Calculated properties

## hexagonal Ba3 Mn1 O9 Ti2 (No. 186)
HSE06 results
calculated smallest direct band-gap energy Eg,dir: 3.77 eV

## skutterudite IrP3 (Im-3)
HSE06 results
calculated smallest direct band-gap energy Eg,dir: 1.08 eV
calculated band-gap energy (incl. SOC): 0.79 eV
calculated smallest direct gap including spin–orbit coupling (SOC): 1.14 eV

## monoclinic Ag1 K1 Rb1 Sb1 (No. 11)
r²SCAN+rVV10 results
calculated smallest direct band-gap energy Eg,dir: 1.49 eV
calculated band-gap energy (incl. SOC): 1.36 eV

## cubic O6 Rh1 Sr2 Zn1 (No. 225)
HSE06 results
calculated smallest direct band-gap energy Eg,dir: 0.96 eV

## monoclinic Cl4 I2 K2 Tc1 (No. 12)
HSE06 results
calculated smallest direct band-gap energy Eg,dir: 2.61 eV

## rhombohedral Au1 Cl1 O2 Sr2 (No. 166)
HSE06 results
calculated smallest direct band-gap energy Eg,dir: 3.90 eV
calculated band-gap energy (incl. SOC): 3.73 eV
calculated smallest direct gap including spin–orbit coupling (SOC): 3.73 eV

## tetragonal Sn1 Sr4 Te5 (No. 79)
r²SCAN+rVV10 results
calculated smallest direct band-gap energy Eg,dir: 1.96 eV
calculated band-gap energy (incl. SOC): 1.84 eV

## monoclinic Mn1 S4 Sn1 (No. 10)
r²SCAN+rVV10 results
calculated smallest direct band-gap energy Eg,dir: 0.93 eV
calculated band-gap energy (incl. SOC): 0.44 eV

## tetragonal Cd2 Cs3 F7 (No. 139)
HSE06 results
calculated smallest direct band-gap energy Eg,dir: 6.73 eV
calculated band-gap energy (incl. SOC): 5.79 eV

## orthorhombic Li1 P1 Rb2 Se4 (No. 70)
HSE06 results
calculated smallest direct band-gap energy Eg,dir: 2.73 eV
calculated band-gap energy (incl. SOC): 2.67 eV

## pyroxene CaMnGe2O6
HSE06 results
calculated smallest direct band-gap energy Eg,dir: 3.19 eV

## Rb2AuNbS4 (Fddd)
HSE06 results
calculated smallest direct band-gap energy Eg,dir: 2.57 eV
calculated band-gap energy (incl. SOC): 2.34 eV
calculated smallest direct gap including spin–orbit coupling (SOC): 2.55 eV